Simulation summary

compound  symmetry  theory  remark  net magnetic moment [μB/atom]
Ta3W2Ni4  R-3m  r2SCAN  -  0.00
Sr5Ge3  I4/mcm  r2SCAN  -  0.00
Li5Ca4MgSiPN8  Pm  PBE0  -  0.00
Ti5TaAlSnO  Pmn2_1  r2SCAN  the magnetic order is undecided  0.07
Lu6V36C35  C2/m  r2SCAN  -  0.00
CoIrIn6  Cmmm  r2SCAN  -  0.00
NiO(OH)2  P2_12_12_1  r²SCAN+U  -  0.00
Ag3BeAlSi4O12  Cc  HSE06  -  0.00